First-principles data

According to r2SCAN, AgNb2Se4 [#64] has a density of 6.31 g/cm³, an energy above competing phases of 17 meV/atom and a cohesive energy of 4.54 eV/atom. According to r2SCAN, Ta2WAu [P4/mmm] has a density of 17.88 g/cm³, an energy above competing phases of 106 meV/atom, a cohesive energy of 6.87 eV/atom and a states at Fermi level of 0.68 per eV per atom. At the the study of doping limits (r2SCAN, against HSE06's band edges) level, Si3P2S3 [#225] shows a p-type doping limit above the valence-band top of 0.88 eV and a n-type doping limit below the conduction-band bottom of -0.38 eV. At the r2SCAN level, the (010) surface of Ba2TiO4 [P21/c] shows an ionization potential of 4.55 eV.